Formula & Space group & Functional & Result \\
\hline
YRhAl & No. 189 & r²SCAN & interband ε2 at 3 eV 14; interband ε2 at 5 eV 7.6 \\
YZn3 & Cmcm & r²SCAN & interband ε2 at 0.5 eV 73; interband ε2 at 0.75 eV 65; interband ε2 at 1 eV 48; interband ε2 at 1.25 eV 31; interband ε2 at 1.5 eV 22; interband ε2 at 2 eV 13 \\